DFT-r2SCAN gives diffusion of the interstitial N along the coincidence interface of C54 TiSi2(001) with N-terminated wurtzite AlN(000-1) (matched at 4:9 surface cells, rotated by 0.1°, AlN strained by 2.5% and 1.9%, with a the shortest axis and c the longest) (remark: this method missed its lab check; an idealized interface) an activation energy for migration along [110] of 1.72 eV, an activation energy for in-plane migration normal to [110] of 1.72 eV, a minimum migration barrier over directions, relative to the bulk value of 0.79 eV and a migration barrier in the easiest direction minus the bulk's, plus the segregation energy of -1.37 eV.
DFT-PBEsol gives diffusion of the pair of substitutional Cu and a vacancy on Si sites in bulk tetragonal MoSi2 (remark: the same calculation in r2SCAN missed its lab check) an E_m of 0.51 eV.
DFT-r2SCAN predicts that diffusion of the pair of substitutional Cu and a vacancy on Ni sites along the coincidence interface of NiAl(110) with Si-terminated 3C-SiC(111) (matched at 10:14 surface cells, rotated by 10.9°, SiC strained by 1.4% and -0.6%) (remark: this method missed its lab check; an idealized interface) has an activation energy for migration along [001] of 3.18 eV.
optB86b-vdW on r2SCAN geometries predicts that interstitial silicon (Si_i) diffusion in HfC [Fm-3m] (remark: not checked against measurements) has a 3D migration barrier of 2.28 eV and a highest saddle-point energy along the Si diffusion path relative to bulk Si of 8.00 eV.
RPBE gives diffusion of the pair of substitutional S and a vacancy on Ni sites along the coincidence interface of NiAl(110) with Ru(0001) (matched at 8:15 surface cells, rotated by 30°, Ru strained by -0.2% and -2.2%) (remark: the same calculation in r2SCAN missed its lab check; an idealized interface; a path might leave an antisite behind; may depend on the cell's width; a lower path may exist) an activation energy for migration along [1-10] of 2.64 eV, a minimum migration barrier over directions, relative to the bulk value of 0.17 eV and a migration barrier in the easiest direction minus the bulk's, plus the segregation energy of -1.93 eV.
RPBE predicts that diffusion of the pair of substitutional Cr and a vacancy on Ni sites along the Σ3 (111)[1-10] symmetric tilt grain boundary in CsCl-type NiAl (remark: not checked against measurements; a path might leave an antisite behind; a lower path may exist) has an activation energy for migration along [1-10] of 2.27 eV, an activation energy for migration along [11-2] of 2.27 eV, a minimum migration barrier over directions, relative to the bulk value of -0.21 eV and a migration barrier in the easiest direction minus the bulk's, plus the segregation energy of -0.66 eV.
DFT-r2SCAN predicts that interstitial ruthenium (Ru_i) diffusion in TiSi2 [Cmcm] (axes a < c < b) (remark: not checked against measurements) has an E_m along [100] of 3.34 eV, an upper bound on E_m for in-plane migration in (010) of 3.49 eV, an upper-bound activation energy for migration in three dimensions of 4.71 eV and a highest saddle-point energy along the Ru diffusion path relative to bulk Ru of 4.13 eV.
DFT-PBEsol predicts that diffusion of the pair of substitutional Co and a vacancy on Al sites in bulk Al3Sc (remark: the same calculation in r2SCAN missed its lab check) has an E_m of 1.49 eV.
RPBE gives migration of interstitial F along the Σ3 (112) symmetric tilt grain boundary about [1-10] in CsCl-structured RuAl (remark: not checked against measurements) an activation energy for migration along [1-10] of 0.84 eV, an activation energy for migration along [11-1] of 1.24 eV, a minimum migration barrier over directions, relative to the bulk value of 0.74 eV and a migration barrier in the easiest direction minus the bulk's, plus the segregation energy of -0.53 eV.
optB86b-vdW on r2SCAN geometries predicts that manganese diffusion via vacancies in PtAl2 [Fm-3m] (on Al's site, paired with a vacancy of Al) (remark: not checked against measurements; activation energies built on it missed their lab check) has a 3D migration barrier of 0.88 eV and an energy of the highest solute–vacancy exchange transition state above the lowest-energy solute–vacancy pair of 0.72 eV.
DFT-r2SCAN gives molybdenum diffusion via vacancies in Nb4N3 [I4/mmm] (on Nb's site, paired with a vacancy of Nb) (remark: not checked against measurements; activation energies built on it missed their lab check) a migration energy in the (001) plane of 3.55 eV, an upper-bound activation energy for migration in three dimensions of 4.49 eV and an energy of the highest solute–vacancy exchange transition state above the lowest-energy solute–vacancy pair of 3.22 eV.
optB86b-vdW on r2SCAN geometries gives interstitial iron (Fe_i) diffusion in NbN [P-6m2] (remark: not checked against measurements) a 3D migration barrier of 3.00 eV and a highest saddle-point energy along the Fe diffusion path relative to bulk Fe of 9.23 eV.
optB86b-vdW on r2SCAN geometries gives gold diffusion via vacancies in Mo2C [Pbcn] (on Mo's site, paired with a vacancy of Mo, axes a < c < b) (remark: not checked against measurements; activation energies built on it missed their lab check) an E_m along [001] of 2.90 eV, an upper-bound activation energy for migration in three dimensions of 2.99 eV and an energy of the highest solute–vacancy exchange transition state above the lowest-energy solute–vacancy pair of 2.69 eV.
DFT-HSE06 gives interstitial palladium (Pd_i) diffusion in cubic BAs [F-43m] (path: the lowest for long-range travel, charge 0) (remark: not checked against measurements) a migration energy of 1.08 eV, a pressure derivative of the migration barrier, dE_m/dP of -0.7 Å^3, a dE_m/dε for in-plane biaxial strain, (001) plane (ε > 0 in tension) of 9 meV/%, a lowest (signed) strain coefficient of the migration energy among orientations, under uniaxial tension along [110] of -16 meV/% and an upper limit over orientations of the slope of hopping barrier versus tensile strain, uniaxial loading along [110] of 25 meV/%.
optB86b-vdW on r2SCAN geometries predicts that vanadium diffusion via vacancies in Ta2AlC [P6_3/mmc] (on Al's site, paired with a vacancy of Al) (remark: not checked against measurements; a lower resting form in this method isn't counted; activation energies built on it missed their lab check) has a migration energy in the (001) plane of 1.09 eV and an energy of the highest solute–vacancy exchange transition state above the lowest-energy solute–vacancy pair of 1.09 eV.
RPBE on r2SCAN geometries predicts that potassium diffusion via vacancies in MoC [P-6m2] (on Mo's site, paired with a vacancy of Mo) (remark: not checked against measurements; activation energies built on it missed their lab check) has a 3D migration barrier of 4.47 eV and an energy of the highest solute–vacancy exchange transition state above the lowest-energy solute–vacancy pair of 4.47 eV.
DFT-HSE06 predicts that diffusion of the B interstitial or interstitialcy in bulk diamond-cubic Si (charge +1) (remark: not checked against measurements; no finite-size charge correction) has an E_m of 0.76 eV.
PBEsol on r2SCAN geometries predicts that rhodium diffusion via vacancies in WSi2 [I4/mmm] (on Si's site, paired with a vacancy of Si) (remark: not checked against measurements; an upper bound; activation energies built on it missed their lab check) has a migration energy in the (001) plane of 0.79 eV, an upper-bound activation energy for migration in three dimensions of 2.88 eV and an energy of the highest solute–vacancy exchange transition state above the lowest-energy solute–vacancy pair of 0.25 eV.
DFT-PBEsol predicts that diffusion of the pair of substitutional Cl and a vacancy on Si sites along the coincidence interface of tetragonal MoSi2(110) with β-Si3N4(0001) (matched at 3:1 surface cells, rotated by 29.9°, Si3N4 strained by 3.1% and 2.8%) (remark: the same calculation in r2SCAN missed its lab check; an idealized interface) has an activation energy for migration along [-111] of 2.91 eV, an activation energy for in-plane migration normal to [-111] of 2.91 eV, a minimum migration barrier over directions, relative to the bulk value of 1.50 eV and a migration barrier in the easiest direction minus the bulk's, plus the segregation energy of -0.56 eV.
RPBE on r2SCAN geometries gives interstitial lithium (Li_i) diffusion in HfB2 [P6/mmm] (remark: not checked against measurements) a migration energy in the (001) plane of 0.85 eV and a 3D migration barrier of 1.73 eV.
DFT-r2SCAN predicts that gallium diffusion via vacancies in RhAl [Pm-3m] (on Rh's site, paired with a vacancy of Rh) (remark: not checked against measurements; an upper bound; activation energies built on it missed their lab check) has a 3D migration barrier of 3.51 eV and an energy of the highest solute–vacancy exchange transition state above the lowest-energy solute–vacancy pair of 1.06 eV.
optB86b-vdW on r2SCAN geometries gives osmium diffusion via vacancies in ZrN [Fm-3m] (on Zr's site, paired with a vacancy of Zr) (remark: not checked against measurements; a structure wasn't relaxed in its final electronic state; activation energies built on it missed their lab check) a 3D migration barrier of 3.09 eV and an energy of the highest solute–vacancy exchange transition state above the lowest-energy solute–vacancy pair of 3.10 eV.
PBEsol on r2SCAN geometries gives chromium diffusion via vacancies in Ru2Al3 [I4/mmm] (on Al's site, paired with a vacancy of Al) (remark: not checked against measurements; an upper bound; activation energies built on it missed their lab check) a migration energy in the (001) plane of 0.94 eV, an upper-bound activation energy for migration in three dimensions of 3.86 eV and an energy of the highest solute–vacancy exchange transition state above the lowest-energy solute–vacancy pair of 0.94 eV.
PBEsol on r2SCAN geometries predicts that osmium diffusion via vacancies in Mo [Im-3m] (on Mo's site, paired with a vacancy of Mo) (remark: not checked against measurements) has a 3D migration barrier of 1.23 eV, an energy of the highest solute–vacancy exchange transition state above the lowest-energy solute–vacancy pair of 1.23 eV and a binding energy of the solute–vacancy pair (positive values mean binding) of 0.37 eV.